First-principles data

Compound & Space group & System & Method & Remark & Surface formation energy [J m-2] \\
\hline
Bi$_{2}$ILaO$_{4}$ & No. 123 & (001) facet & DFT (r2SCAN) & may be polar & 0.75 \\
B$_{2}$O$_{6}$S & No. 14 & (021) facet & r2SCAN+rVV10 & - & 0.36 \\
intermetallic Sc$_{3}$Mn$_{18}$Sn$_{19}$ & No. 8 & (001) facet & DFT (r2SCAN) & - & 0.19 \\
cobalt aluminum silicide Co$_{3}$Al$_{2}$Si & No. 164 & (11$\bar{2}$0) facet & DFT (r2SCAN) & - & 2.09 \\
Cl$_{5}$OTe$_{7}$W & No. 54 & (210) facet & r2SCAN+rVV10 & - & 0.22 \\
Cu3VSe2S2 & Cmm2 & (001) surface & DFT (r2SCAN) & - & 0.53 \\
Ga32As8P23N & P-42m & (101) surface & DFT (r2SCAN) & - & 0.83 \\
intermetallic Sc$_{8}$Ag$_{4}$Ga$_{3}$Sn & No. 221 & (110) facet & DFT (r2SCAN) & - & 1.26 \\
CGe$_{3}$La$_{5}$ & No. 193 & (10$\bar{1}$2) facet & DFT (r2SCAN) & - & 0.79 \\
ordered Mg$_{0.5}$Cd$_{0.5}$Te & No. 160 & (10$\bar{1}$4) facet & r2SCAN+rVV10 & - & 0.53 \\
cesium thallium lead bromide Cs$_{6}$TlPb$_{5}$Br$_{18}$ & No. 2 & (232) facet & r2SCAN+rVV10 & - & 0.24 \\
Hf2ZrTa2FeOs6Ir3Al5 & P1 & (011) surface, no spin & DFT (r2SCAN) & may be polar & 3.05 \\
CKS$_{3}$Tl & No. 9 & (001) facet & r2SCAN+rVV10 & - & 0.33 \\
As$_{3}$Hf$_{6}$Rh$_{7}$Te$_{4}$ & No. 146 & (0001) facet & DFT (r2SCAN) & may be polar & 1.50 \\
intermetallic Cu$_{2}$PtAl & No. 119 & (111) facet & r2SCAN+rVV10 & - & 2.02 \\
HgIn6Te4 & P-1 & (-111) surface & r2SCAN+rVV10 & - & 0.36 \\